Crystal & Symmetry & Theory & Mean Bader effective charge Q_B of Ag [e] & Mean Bader effective charge Q_B of Cu [e] & Mean Bader effective charge Q_B of Al [e] & Mean Bader effective charge Q_B of Te [e] \\
\hline
Al2CuAgTe4 & I-4, no. 82 & r²SCAN+rVV10 & 0.12 & 0.24 & 1.98 & -1.08 \\